1. InSb$_2$S$_4$F (C2/m): r²SCAN + SOC undoped carriers of each sign (900 K) 2e+16 per cm³
2. CdAlAsSe (R3m): r²SCAN + SOC undoped carriers of each sign (900 K) 1.1e+15 per cm³
3. TlDySe$_2$ (R$\bar{3}$m): HSE06 undoped carriers of each sign (900 K) 2e+15 per cm³
4. BiSbS$_3$ (Pnma): HSE06 + SOC undoped carriers of each sign (900 K) 4.5e+16 per cm³
5. TlCuHfSe$_3$ (Cmcm): HSE06 + SOC undoped carriers of each sign (600 K) 1.1e+15 per cm³, undoped carriers of each sign (900 K) 1.1e+17 per cm³
6. ZnTe (P6$_3$mc): r²SCAN + SOC undoped carriers of each sign (900 K) 8.1e+14 per cm³
7. NbO2 (I41/a): HSE06 + SOC undoped carriers of each sign (900 K) 2.4e+17 per cm³
8. BaCuScSe$_3$ (Cmcm): r²SCAN + SOC (remark: The undoped crystal's own electrons and holes change the coefficient by 10 μV/K or more up to 10¹⁸ per cm³ at 900 K, and the second set's often at heavier doping and lower temperature too. Those values hang on the gap, and on giving electrons and holes the same relaxation time. r2SCAN usually makes a gap too narrow. HSE06 gives these bands a gap of 1.37 eV) undoped carriers of each sign (600 K) 1.8e+16 per cm³, undoped carriers of each sign (900 K) 5.4e+17 per cm³
9. Sc$_2$Te$_3$ (P$\bar{3}$1c): r²SCAN + SOC (remark: The undoped crystal's own electrons and holes change the coefficient by 10 μV/K or more up to 10¹⁸ per cm³ at 300 K, up to 10¹⁹ at 600 K and up to 10²⁰ at 900 K, and the second set's often at heavier doping and lower temperature too. Those values hang on the gap, and on giving electrons and holes the same relaxation time. r2SCAN usually makes a gap too narrow. HSE06 gives these bands a gap of 0.54 eV) undoped carriers of each sign (300 K) 5.2e+17 per cm³, undoped carriers of each sign (600 K) 1e+19 per cm³, undoped carriers of each sign (900 K) 3.6e+19 per cm³
10. DyCuSn (P63/mmc): r²SCAN + SOC (remark: The undoped crystal's own electrons and holes change the coefficient by 10 μV/K or more up to 10²¹ per cm³ at 300 K, up to 10²¹ at 600 K and up to 10²¹ at 900 K, and the second set's often at heavier doping and lower temperature too. Those values, of which some even have their sign reversed, hang on the overlap, and on giving electrons and holes the same relaxation time. r2SCAN can close a real gap. In the DFT code and without spin-orbit coupling, HSE06 gives these bands no gap) undoped carriers of each sign (300 K) 1.4e+21 per cm³, undoped carriers of each sign (600 K) 1.4e+21 per cm³, undoped carriers of each sign (900 K) 1.5e+21 per cm³
11. rutile SnO$_2$ (P4$_2$/mnm): r²SCAN + SOC undoped carriers of each sign (900 K) 7e+14 per cm³
12. LaNb$_7$O$_{12}$ (P2$_1$/c): r²SCAN + SOC (remark: The undoped crystal's own electrons and holes change the coefficient by 10 μV/K or more up to 10¹⁹ per cm³ at 600 K and up to 10²⁰ at 900 K, and the second set's often at heavier doping and lower temperature too. Those values hang on the gap, and on giving electrons and holes the same relaxation time. r2SCAN usually makes a gap too narrow. In the DFT code and without spin-orbit coupling, HSE06 gives these bands a gap of 1.21 eV) undoped carriers of each sign (300 K) 9.9e+14 per cm³, undoped carriers of each sign (600 K) 1.1e+18 per cm³, undoped carriers of each sign (900 K) 1.5e+19 per cm³